{"compound": "Cu3Nb4ZrSc", "space_group": "P4/nmm, tetragonal", "method": "r2SCAN", "electrical resistivity due to phonon scattering at room temperature in the direction of highest conductivity, calculated with r²SCAN [micro-ohm cm]": 37.65, "resistivity ratio of the least conductive to the most conductive direction at the r2SCAN level": 5.64, "phonon-limited resistivity at 77 K from the Ziman formula (r2SCAN) [micro-ohm cm]": 8.99, "temperature coefficient of the phonon-limited resistivity at room temperature in r2SCAN [% per K]": 0.355, "Drude mean free time of electrons at room temperature from the r2SCAN functional [fs]": 4.3, "unscreened plasma frequency ωp from the r²SCAN functional [eV]": 4.69}
{"compound": "(112)-oriented double perovskite In2MnNiO6 surface", "method": "r2SCAN+U", "ionization potential [eV]": 6.34}